Simulation summary

Compound; Symmetry; Case; Theory; Work function [eV]
pyrite PdN2; Pa-3; (001) surface, 12.1 Å film; DFT (PBEsol); 4.3